Simulation summary

At the PBEsol level, intermetallic FeCoPd [I4mm, no. 107] shows a density ρ of 9.947 g/cm3, a mean nearest-neighbour (NN) spacing of 2.458 Å, a unit-cell edge length a of 2.722 Å and a mean bond length between the Pd site and its 12 nearest neighbours of 2.664 Å.
In the lab, EuSi2 (tetragonal, I41/amd) shows a density of 5.46 g/cm³. At the PBEsol level, EuSi₂ (europium silicide) [P4₁32, no. 213] shows a density ρ of 5.449 g/cm3, a mean nearest-neighbour (NN) spacing of 2.595 Å, a unit-cell edge length a of 6.330 Å and a mean bond length between the Eu site and its 8 nearest neighbours of 3.164 Å.
As measured, GeO2 (P3221) has a density of 4.23 g/cm³ (trigonal, C8 type) and a = 4.987, c = 5.652 Å (α-quartz type, 299 K). At the LDA level, α-quartz GeO2 [P3221] shows a density ρ of 4.476 g/cm3, a unit-cell edge length a of 4.889 Å, a length of lattice vector c of 5.626 Å and a minimum Ge–neighbor distance d_min of 1.741 Å.
In experiments on Nb3Si (P42/n), the density is 7.53 g/cm³ (Ti3P type) and a = 10.23, c = 5.19 Å (Ti3P type). At the r2SCAN level, Ti3P-type Nb₃Si [P4₂/n, no. 86] shows a density ρ of 7.485 g/cm3, a mean nearest-neighbour (NN) spacing of 2.589 Å, a unit-cell edge length a of 10.23 Å, a length of lattice vector c of 5.206 Å and a Nb-site bond distance averaged over the first neighbor shell of 2.981 Å.